Computed values

1. CaBiS2F (P4/nmm, No. 129): PBE+D3(BJ) wavenumber of the lowest-lying optical phonon at the Brillouin zone centre (negative if imaginary) 30.77 1/cm
2. lutetium indium sulfide Lu3InS4 (Pm-3m, No. 221): SevenNet-0 (machine-learned potential) wavenumber of the lowest-lying optical phonon at the Brillouin zone centre (negative if imaginary) -41.60 1/cm
3. GaAl5Sb6 (Pmm2): DFT-PBEsol wavenumber of the lowest-lying optical phonon at the Brillouin zone centre (negative if imaginary) 45.08 1/cm
4. β-Li3Sb, ε_biax = -2.4% in the (111) plane: DFT-PBE wavenumber of the lowest-lying optical phonon at the Brillouin zone centre (negative if imaginary) 172.2 1/cm, average high-frequency dielectric constant 10.10, mean long-wavelength refractive index 3.177